Computed values

Compound & Symmetry & System & Method & Remark & Result \\
\hline
ordered PbZr$_{0.5}$Ti$_{0.5}$O$_3$ & R3m, no. 160 & Nb$_{\mathrm{Zr}}$ & HSE06 hybrid DFT & - & ZPL energy for hole capture by the 0 charge state 3.28 eV; relaxation energy for hole capture in charge state 0 1.00 eV; average phonon energy ⟨ħω⟩ for hole trapping at a defect of charge 0 73 meV; ΔE$_b$ (classical, nonradiative hole capture, q = 0) 1.29 eV; peak emission energy E$_{em}$ for hole capture at charge 0 (if radiative) 2.28 eV; emission linewidth at room temperature for hole capture by the 0 charge state 0.68 eV \\
RbIn$_5$S$_8$ & C2/m, no. 12 & In$_{\mathrm{i}}$ & r2SCAN with HSE06 band edges & further charges may be stable & ZPL energy for hole capture by the +1 charge state 1.67 eV; relaxation energy for hole capture in charge state +1 0.47 eV; average phonon energy ⟨ħω⟩ for hole trapping at a defect of charge +1 28 meV; lower bound to the Huang-Rhys S factor for hole capture at a centre in charge state +1 16.5; ΔE$_b$ (classical, nonradiative hole capture, q = +1) 0.76 eV; peak emission energy E$_{em}$ for hole capture at charge +1 (if radiative) 1.20 eV \\
Mo$_2$O$_4$(P$_2$O$_7$) & Pnma, no. 62 & Li$_{\mathrm{i}}$ & r2SCAN with HSE06 band edges & further charges may be stable & trap level E$_t$ − E$_v$ (+1/0) 3.01 eV; trap depth E$_c$ − E$_t$ (+1/0) 1.21 eV \\
In$_2$SnO$_5$ & Cmcm, no. 63 & V$_{\mathrm{In}}$ & HSE06 hybrid DFT & further charges may be stable & trap level E$_t$ − E$_v$ (-2/-3) 2.54 eV; trap depth E$_c$ − E$_t$ (-2/-3) 0.38 eV \\
4H-silicon carbide & - & Al$_{\mathrm{Si}}$-Si$_{\mathrm{C}}$ & HSE06 hybrid DFT & Al_Si–Si_C(+4) may not be converged & trap level E$_t$ − E$_v$ (+4/+1) 0.12 eV; trap depth E$_c$ − E$_t$ (+4/+1) 3.02 eV \\
MnNbS$_5$(101) & P2$_1$/m, no. 11 & S termination above S, S and S & r2SCAN+rVV10 & - & half the trace of the surface stress tensor (tensile positive) 0.5 N/m \\
Zr$_2$FeNiIr$_2$Al$_2$(101) & P$\bar{4}$m2, no. 115 & FeNi termination above 2 Al & r2SCAN meta-GGA & - & work function φ 3.97 eV \\
half-Heusler ScPdSb(111) & F$\bar{4}$3m, no. 216 & Sc termination above Pd, from the bulk band edges & HSE06 hybrid DFT & - & valence band maximum below the vacuum level 3.49 eV \\